Computed values

Gd on AlP(110)
functional: r2SCAN with HSE06 band edges
remark: this method failed a lab check: a barrier's change between two contacts on one III–V crystal; this method failed a lab check: a barrier's change between two nitrides or other such compounds on Si or Ge; 4f levels left out
Schottky barrier height for electrons: 0.47 eV
Schottky barrier height for holes: 1.78 eV

SiGe(110)/cubic CdSe(110) heterointerface
functional: r2SCAN+rVV10 with HSE06 band edges
valence band offset E$_v$(SiGe) − E$_v$(CdSe): 1.77 eV
conduction band offset E$_c$(SiGe) − E$_c$(CdSe): 1.39 eV

Sb/diamond(110) stack
functional: r2SCAN with HSE06 band edges
remark: this method failed its lab check
Schottky barrier height for electrons: 4.32 eV
Schottky barrier height for holes: 0.98 eV

In0.8125Al0.1875P/In0.75Ga0.25P on GaAs0.8125Sb0.1875(001)
functional: HSE06+SOC
conduction band offset E$_c$(In$_{0.75}$Ga$_{0.25}$P) − E$_c$(In$_{0.8125}$Al$_{0.1875}$P): -0.191 eV
valence band offset E$_v$(In$_{0.8125}$Al$_{0.1875}$P) − E$_v$(In$_{0.75}$Ga$_{0.25}$P): -0.077 eV
calculated bandgap of In$_{0.8125}$Al$_{0.1875}$P: 1.849 eV
calculated bandgap of In$_{0.75}$Ga$_{0.25}$P: 1.582 eV

P-6m2 TaN(10-10) on C2 Ni5Ge3(100)
functional: r2SCAN+rVV10
work of interfacial separation: 2.41 J m-2
shortest interatomic distance across the interface: 1.88 Å
contact potential V$_c$: 0.60 eV

Mo0.75W0.25Se2 on ZrS2
functional: r2SCAN+rVV10
areal binding energy: 15.63 meV/Å²
interlayer separation: 3.415 Å
interface dipole: -0.103 eV

BaAgP(0001)/CaMg$_2$As$_2$(0001) heterointerface
functional: r2SCAN+rVV10 with HSE06 band edges
valence band offset E$_v$(BaAgP) − E$_v$(CaMg$_2$As$_2$): 1.52 eV
conduction band offset E$_c$(BaAgP) − E$_c$(CaMg$_2$As$_2$): 0.41 eV

Hg$_{0.6875}$Cd$_{0.3125}$S$_{0.8125}$Se$_{0.1875}$/MgSe on GaSb(001)
functional: HSE06+SOC
conduction band offset E$_c$(MgSe) − E$_c$(Hg$_{0.6875}$Cd$_{0.3125}$S$_{0.8125}$Se$_{0.1875}$): 2.002 eV
valence band offset E$_v$(Hg$_{0.6875}$Cd$_{0.3125}$S$_{0.8125}$Se$_{0.1875}$) − E$_v$(MgSe): 0.787 eV
calculated bandgap of Hg$_{0.6875}$Cd$_{0.3125}$S$_{0.8125}$Se$_{0.1875}$: 0.574 eV
calculated bandgap of MgSe: 3.363 eV

RuAl(110) in contact with Mo-terminated Mo$_3$Si(001)
functional: r2SCAN+rVV10
work of separation (WoS): 3.94 J m-2
effective work of adhesion min(W$_{sep}$, 2γ_metal): 3.94 J m-2
wetting angle: 63 deg
interface spacing: 1.71 Å

Ni(111) in contact with SrMoO$_4$(112)
functional: r2SCAN+rVV10 with HSE06 band edges
Schottky barrier height for electrons: 0.98 eV

Ba$_2$ZnAs$_2$(110)/YOF(0001) heterointerface
functional: r2SCAN+rVV10 with HSE06 band edges
valence band offset E$_v$(Ba$_2$ZnAs$_2$) − E$_v$(YOF): 4.74 eV
conduction band offset E$_c$(Ba$_2$ZnAs$_2$) − E$_c$(YOF): -0.80 eV

TbMg(110) grown on Y$_2$SiO$_5$(20$\bar{1}$)
functional: r2SCAN+rVV10
shortest interatomic distance across the interface: 2.23 Å
interface dipole: 1.48 eV

amorphous ZrO$_2$–largely disordered Cd$_3$Pt interface
functional: r2SCAN with HSE06 band edges
remark: a learned potential made the glass; doubtful
Schottky barrier height for holes: 3.888 eV

Zn in place of Ga or In at the interface of TiN(001) on In0.5Ga0.5As(001), 0.72×10¹⁴ per cm²
functional: r2SCAN
remark: the Fermi level reaches a band edge; includes band bending; an idealized interface; this method failed its lab check on Si and Ge
ΔΦ$_{Bn}$ (doped − undoped): 0.56 eV

amorphous B0.8Mg0.2O1.4 on 4H-SiC
functional: dielectric-dependent PBE0
remark: a learned potential made the glass
calculated dielectric film band gap (E$_g$): 8.943 eV

P4/nmm LaOCl(001) on Fm-3m Rh(100)
functional: r2SCAN+rVV10
remark: this method missed its lab check
film's out-of-plane static permittivity: 10.5